Calculated properties

* Li3 S1 Sb1 Se3 in No. 8: HSE cell volume per atom 24 A^3/atom
* KGaSi (potassium gallium silicide) in No. 194: PET-MAD-S 1.6 (machine-learned potential) VRH shear modulus G 28.59 GPa, VRH Young's modulus 67.92 GPa, C$_{11}$ 115.7 GPa, C$_{12}$ 28.23 GPa, C$_{13}$ 7.21 GPa, C$_{33}$ 47.64 GPa
* Al1 As1 Ga2 P2 in No. 44, +2% biaxial strain in the (010) plane: GFN1-xTB (tight binding) energy relative to the unstrained structure 7.253 meV/atom, average in-plane stress (tensile positive) 2.554 GPa
* CoAg$_5$ intermetallic in No. 123: LDA DOS near E$_F$ (about ±0.2 eV) 0.818 states/eV per atom, spin polarization around the Fermi energy -63.22 %, maximum spin magnetic moment on a single atom 1.686 μ_B
* W$_2$CuPt intermetallic in No. 123: GGA-PBEsol (remark: doubtful) DOS near E$_F$ (about ±0.2 eV) 0.797 states/eV per atom, mean carrier speed at the Fermi energy 3.679 10⁵ m/s
* Ca4ClF3At4 in I-42m: HSE06+D3 (remark: doubtful: the cell and its end members may not have kept one structure) energy of mixing ΔE$_{mix}$ (reference states: CaFAt and CaClAt, both in space group P4/nmm) 46.77 meV/atom
* Lu$_2$HfN$_3$ (lutetium hafnium nitride) in No. 164: r²SCAN volumetric mass density 12.56 g/cc, average nearest-neighbor distance ⟨d$_{NN}$⟩ 2.301 Å, a 3.282 Å, c-axis length 8.089 Å, mean distance d$_{avg}$ of the 6 nearest atoms from the Lu site 2.354 Å
* Al2SSe2 in Imm2: DD-PBE0 calculated bandgap energy 3.7 eV
* MgCd$_5$S$_6$ (magnesium cadmium sulfide) in No. 8, -3.6% biaxial strain in the (010) plane, other dimensions held: WC energy relative to the unstrained structure 29.08 meV/atom, average in-plane stress (tensile positive) -5.603 GPa
* Ag4Se3 in I41/amd: HISS calculated bandgap energy 0.0 eV
* Li3 Se2 Ta1 Te2 in No. 35: GGA-PBEsol ε(0) 5
* Y$_4$CuZn intermetallic in No. 123: HSE cell volume per atom 26 A^3/atom
* RhSn$_2$ intermetallic in No. 225, +1% biaxial strain in the (001) plane: r²SCAN DOS near E$_F$ (about ±0.2 eV) 0.365 states/eV per atom, mean carrier speed at the Fermi energy 8.810 10⁵ m/s, energy relative to the unstrained structure 1.946 meV/atom, average in-plane stress (tensile positive) 1.488 GPa
* Pt1 S2 Se2 Sn1 in No. 12, -0.8% uniaxial strain along [001]: HSE06+D3(BJ) (remark: without LO-TO splitting) maximum zone-center phonon frequency (no LO-TO splitting) 345 cm⁻¹
* HgCd2S2Se in R3m: HISS+SOC bulk modulus 62 GPa
* MoPt$_3$Cu$_2$ intermetallic in No. 123: mBEEF DOS near E$_F$ (about ±0.2 eV) 0.540 states/eV per atom